Calculated properties

At the optB86b-vdW on r2SCAN geometries level, In_i in cubic trinickel silicide in Pm-3m (remark: not checked against measurements; a lower, disordered structure isn't counted; it pushes an atom of Ni off its site) shows a dissolution energy of In, referenced to bulk In of 4.72 eV. According to PBEsol on r2SCAN geometries, Ni on Ta's site in Ta in P42/mnm (the lowest of the inequivalent sites) (remark: not checked against measurements) has a dissolution energy of Ni, referenced to bulk Ni of -0.44 eV.